{"formula": "tetragonal RuFe2Ni intermetallic", "sg": "#123", "case": "+1% strain applied along the [001] axis", "xc": "CHGNet 0.3.0 (machine-learned potential)", "average volume per atom [Å³/atom]": 12.2}
{"formula": "P-gold(I) bromide", "xc": "LDA", "calculated band-gap energy [eV]": 1.35}
{"formula": "tetragonal tin tungsten oxide SnWO5", "sg": "#107", "xc": "PBE", "remark": "doubtful: it includes the strain energy of another functional's geometry", "formation energy per atom [eV atom⁻¹]": -1.72}
{"formula": "rhombohedral zinc indium gallium oxide Zn3InGaO6", "sg": "#160", "case": "under an applied pressure of 12 GPa", "xc": "WC", "reciprocal of the direction-averaged inverse hole effective mass [mₑ]": 1.006}